crystal  space group  method  remark  density of states within about 0.2 eV of the Fermi energy [states/eV per atom]  arithmetic mean of the Voigt and Reuss shear moduli [GPa]  Hill-averaged Young's modulus [GPa]  Poisson's ratio (Hill)  longitudinal acoustic velocity (polycrystalline average) [km/s]  v_t (polycrystal) [km/s]
Nb3W2Mo3  No. 2  PBEsol  doubtful: it relaxed to a cell whose proportions differ from the given one's by over 8%  0.467  111.7  292.3  0.308  5.791  3.049